Computed values

Formula  Symmetry  Case  Functional  Remark  Result  experimental value
Hf2VN3  I4/mmm  using the Hf2ZrN3 cell parameters  r2SCAN  -  magnetic moment per atom 0.40 μB/atom  -
TaN  P-62m  -  PW91  -  density of states N(E) averaged over approximately EF ± 0.2 eV 0.098 states/eV per atom  -
SnSi5C6  P3m1  -3.6% biaxial strain in the (10-10) plane, other dimensions held  PBEsol  doubtful: the gap is so narrow that the bands may be inverted  mh* (harmonic average over directions) 0.627 mₑ  -
Li2TaNbO6  R3  +2% biaxial strain in the (0001) plane, other dimensions held  PBE  -  mh* (harmonic average over directions) 2.012 mₑ; E(ε) − E(0) 5.746 meV/atom; average in-plane normal stress (+ tensile, − compressive) 4.447 GPa  -
Zn6SeTe5  P3m1  -2% uniaxial deformation along [1-100]  PBEsol  -  average Poisson strain 0.574 %  -
ordered Cd0.5Mg0.5S0.5Se0.5  P3m1  +1.5% isotropic strain within the (11-20) plane  MACE-MPA-0 (machine-learned potential)  -  E(ε) − E(0) 2.593 meV/atom; average in-plane normal stress (+ tensile, − compressive) 1.054 GPa  -
CuAu-ordered Ga0.5In0.5P  -  -  PBE  -  atomic volume 23.7 Å3/atom  -
TiSnS4  P3m1  -2.25% uniaxial strain along [11-20]  PBE+D3(BJ)  doubtful: the gap is so narrow that the bands may be inverted  mh* (harmonic average over directions) 0.213 mₑ  -
SrRuO3  I4/mcm  -1.2% isotropic strain within the (001) plane  PBE  -  a 5.487 angstrom; lattice parameter c 8.113 angstrom; density 6.436 g/cm3; avg. NN distance rNN 2.104 angstrom; shortest Sr–neighbor distance in the first coordination shell 2.555 angstrom; longest Sr bond length in the first coordination shell 3.086 angstrom  unstrained SrRuO3 (orthorhombic, Pnma): density 6.484 g/cm³
ordered Sc0.25In0.75N  Cm  +1.6% isotropic strain within the (001) plane  PBEsol  -  CBM effective mass 0.11 mₑ  -
beta-InGaO3  -  +1.6% isotropic strain within the (001) plane  HSE06@PBE  -  calculated energy band gap 3.12 eV  unstrained InGaO3 (β-Ga2O3 type, C2/m): band gap 3.3 eV (approximate)
Ca10As5ClBr4  R-3m  -  PBEsol  -  density 3.463 g/cm3; avg. NN distance rNN 2.937 angstrom; a 4.261 angstrom; lattice parameter c 103.4 angstrom; ⟨d⟩ from the Ca site to its 6 NNs 3.012 angstrom  -